First-principles data

TmAgTe2 in P-421m was studied in HSEsol (remark: 4f moments left out), where its magnetic moment per atom equals 0.00 Bohr magnetons per atom.